{"formula": "α-cristobalite SiO2(101) with 4.9 single silanols per nm²", "case": "reaction O-Ta(NMe2)2(OH)2* + H2O → O-Ta(NMe2)(OH)3* + HNMe2 (co-reactant's ligand exchange; following O-H* + Ta(NMe2)5 → O-Ta(NMe2)4* + HNMe2 and then O-Ta(NMe2)4* + H2O → O-Ta(NMe2)3(OH)* + HNMe2 and then O-Ta(NMe2)3(OH)* + H2O → O-Ta(NMe2)2(OH)2* + HNMe2; the grafted Ta is bonded to one O and one OH of the surface), 1.63 nm² cell", "xc": "r2SCAN+rVV10", "E_HOMO (slab, vs. vacuum, before reaction) [eV]": -5.55, "lowest unoccupied energy level of the starting slab with respect to vacuum [eV]": -1.94, "surface-normal dipole of the simulation cell at the TS minus that of the surface before reaction (positive outwards) [e Å]": 0.20}
{"formula": "Si(110) surface with each topmost Si atom bonded to one H atom", "case": "etch step (*Si)(*SiH)Si(OH)2 + HF(g) → (*SiH)SiF(OH)2 + *SiH (HF breaking the Si-Si back bond; once the site has reacted with 1 H2O), 1.25 nm² cell", "xc": "r2SCAN+rVV10", "remark": "its k-points omit Γ, so the gap may be too wide", "HOMO level of the slab before the etch step (E_vac = 0) [eV]": -5.18, "pre-reaction lowest unoccupied energy level of the slab with respect to vacuum [eV]": -3.14}